Simulation summary

At the vdW-DF-C09 level, YCu4Al2 intermetallic in I4/mmm, no. 139 shows a DOS within ~0.4 eV of EF of 0.363 states/eV per atom.
According to r2SCAN, the cesium potassium cadmium antimonide CsKCd2Sb2 in P-3m1, no. 164 has a theoretical widest DOS gap near the Fermi level EF of 0.476 eV and a theoretical energy separation between the highest filled and lowest empty states of 0.476 eV.
According to PET-OMAD-S+D3(BJ) (machine-learned potential), Al2Ba2Ga2SSe7 in Cm, no. 8 has a bulk modulus B of 34 GPa.
At the r2SCAN+D3(BJ) level, a 2D form of PtS2Se2V in C2/m, no. 12 (2-layer) shows an E_vac − EF of 5.71 eV.
At the TM level, a neutral missing Pb atom (V_Pb) in PbPdO2 (lead palladium oxide) in Imma, no. 74 (32 atoms per supercell) shows a DOS within ~0.4 eV of EF of 0.351 states/eV per atom.
At the WC level, a neutral La vacancy (site 1 of 2) in cubic La2O3 in Ia-3 (40-atom cell) shows a theoretical widest DOS gap near the Fermi level EF of 3.398 eV and a theoretical energy separation between the highest filled and lowest empty states of 0.000 eV. Experiment gives La2O3 (C-form, Ia-3) an optical gap of 5.6 eV (film, onset of strong absorption, UV absorption edge).
At the PET-OMat-S (machine-learned potential) level, a Cu-on-Ag substitution (Cu_Ag) in Ca4AuAg2 intermetallic in R-3m, no. 166 (1 out of 8) shows a substitution energy of 0.56 eV.
At the r2SCAN level, a neutral missing Si atom (V_Si) (next to 3 Ti and 3 W) in C4Si2Ti5W in P3m1, no. 156 (48 atoms per supercell) shows an average nearest-neighbor outward relaxation at the defect site of 0.025 angstrom and a maximum change in position of a host atom of 0.101 angstrom.